rhombohedral MoS2(0001) with a hexagonal Sm(0001) overlayer / r2SCAN+rVV10 with HSE06 band edges (remark: this method failed a lab check: a barrier's change between two metals on one substrate; 4f levels left out) / n-type Schottky barrier 0.498 eV / p-type Schottky barrier 0.913 eV
Au(111) on HfO2(−111) (baddeleyite structure) / r2SCAN+rVV10 with HSE06 band edges / n-type Schottky barrier 2.43 eV [measured: Au on HfO2: Schottky barrier for electrons 3.7 eV (film, internal photoemission)]
tetragonal CdSnAs2(110) with a fcc Cu(110) overlayer, lattice match 3 / r2SCAN+rVV10 with HSE06 band edges (remark: this method failed a lab check: a barrier's change between two metals on one substrate) / n-type Schottky barrier -0.214 eV / p-type Schottky barrier 0.405 eV
orthorhombic Zn2SnO4(001) [spinel (100)] with a cubic CoSi2(111) overlayer / r2SCAN+rVV10 with HSE06 band edges (remark: this method failed a lab check: a barrier's change between two metals on one substrate) / n-type Schottky barrier 0.0320 eV / p-type Schottky barrier 2.78 eV
Pm-3m YMg(100) on P-62m CaP(10-10) / r2SCAN+rVV10 with HSE06 band edges (remark: this method failed a lab check: a barrier's change between two metals on one substrate) / n-type Schottky barrier 0.168 eV / p-type Schottky barrier 0.859 eV
orthorhombic PbO(100) with a hexagonal LaCu2(0001) overlayer / r2SCAN+rVV10 with HSE06 band edges (remark: this method failed a lab check: a barrier's change between two metals on one substrate) / n-type Schottky barrier 0.0333 eV / p-type Schottky barrier 2.87 eV
I4/mcm Zr2Ni(101) on P212121 As2O5(101) / r2SCAN+rVV10 with HSE06 band edges (remark: this method failed a lab check: a barrier's change between two metals on one substrate) / n-type Schottky barrier 0.227 eV / p-type Schottky barrier 3.56 eV
cubic NaCl(110) with a CsCl-type HoRh(110) overlayer / r2SCAN+rVV10 with HSE06 band edges (remark: this method failed a lab check: a barrier's change between two metals on one substrate; 4f levels left out) / n-type Schottky barrier 1.45 eV / p-type Schottky barrier 5.24 eV
monoclinic In2Ge2O7(110) with a cubic SrPd2(111) overlayer / r2SCAN+rVV10 with HSE06 band edges (remark: this method failed a lab check: a barrier's change between two metals on one substrate) / n-type Schottky barrier -0.0259 eV / p-type Schottky barrier 3.90 eV
monoclinic YTaO4(001) with a face-centered cubic Al(110) overlayer, lattice match 4 / r2SCAN+rVV10 with HSE06 band edges (remark: this method failed a lab check: a barrier's change between two metals on one substrate) / n-type Schottky barrier 0.583 eV / p-type Schottky barrier 5.05 eV
trigonal GeO2(10-10) with a body-centered cubic Nb(110) overlayer / r2SCAN+rVV10 with HSE06 band edges (remark: this method failed a lab check: a barrier's change between two metals on one substrate) / n-type Schottky barrier 0.572 eV / p-type Schottky barrier 4.86 eV
Rh(001) on rhombohedral trifluoride-type AlF3(11−20) / r2SCAN+rVV10 with HSE06 band edges / n-type Schottky barrier 3.34 eV